Simulation summary

Compound & Symmetry & Theory & Remark & Mixing energy relative to RbCl and RbF in the Fm$\bar{3}$m structure [meV/atom] \\
\hline
Rb$_{4}$Cl$_{3}$F & Pm$\bar{3}$m, #221 & PBEsol+D3 & doubtful: the cell and its end members may not have kept one structure & 70.84 \\